Simulation summary

We ran rev-vdW-DF2 on the band of the Si-H stretch of SiH bonded to three Si (2 modes per cell) at the reacting site after the step Cl* + H* → HCl(g) (at two bonded surface atoms (Si-Cl and Ge-H)) on otherwise H-covered Si(110) (1.3 nm² cell) (remark: the product may have lower forms) and found that its intensity-weighted centroid of the harmonic frequencies is 2065 1/cm.
When a Mg–H defect pair (Mg_Si–Hᵢ) in quartz (SiO₂) (P3₂21, no. 154) (charge -1, C1 symmetry, local vibrational mode: the highest of 3, mainly a stretch of O-H) is calculated with RPBE at r2SCAN's lattice, the vibrational wavenumber in the harmonic approximation using a cell with 72 sites and a single k point is 3548 1/cm.
We ran PBEsol at r2SCAN's lattice on an As–O defect pair (As_Si–Oᵢ) in 4H-SiC (4H polytype, charge +1, C1 symmetry, local vibrational mode: the only one, an asymmetric C-O-Si stretch) and found that its ω_harm is 1290 1/cm.
We ran r2SCAN on a P–O defect pair (P_Si–Oᵢ) in beta-Si₃N₄ (P6₃/m, no. 176) (charge -1, Cs symmetry, local vibrational mode: the 2nd highest of 2 found about its light atoms, mostly of atoms other than the defect's P and O, in a phonon gap) (remark: its lab check passed, but had no case like this) and found that its ω_harm is 796 1/cm.
When the band of the bend of OH bonded to two Al (the highest in wavenumber of 3 such; 8 modes per cell) at the reacting site before the step O-H* + HfI4 → O-HfI3* + HI on hydroxylated α-Al2O3(0001), with 15.3 bridging OH per nm² (1.4 nm² cell) is calculated with r2SCAN+rVV10 (remark: such values missed their lab check in r2SCAN+rVV10), the intensity-weighted centroid of the harmonic frequencies is 923 1/cm and the ν̃_harm with H replaced by ²H is 694 1/cm.
We ran ωB97X-D3(BJ) on gaseous Ti(O)H⁻ (triplet, anion of: hydridooxotitanium) and found that its harmonic vibrational wavenumber (mode 1 of 3, in increasing order) is 444 1/cm, its harmonic vibrational wavenumber (mode 2 of 3, in increasing order) is 974 1/cm and its harmonic vibrational wavenumber (mode 3 of 3, in increasing order) is 1327 1/cm.
We ran PBEsol on the band of the bend of OH bonded to two Hf (mixed with the bend of OH bonded to three Hf; the 4th highest in wavenumber of 5 such; one mode per cell) at the reacting site after the step O-H* + HfCl4 → O-HfCl3* + HCl on hydroxylated m-HfO₂(001) (7.6 μ-OH per nm²) (1.1 nm² cell) (remark: such values missed their lab check in r2SCAN+rVV10; the product may have lower forms; less sure, as it couples to atoms that were held) and found that its harmonic vibrational wavenumber ν̃ is 647 1/cm.
When a vacancy of Ga next to interstitial F in wurtzite GaN (P63mc) (charge -2, Cs symmetry, local vibrational mode: the only one, mainly a stretch of N-F) is calculated with HSE06 at r2SCAN's lattice, the ω_harm is 977 1/cm.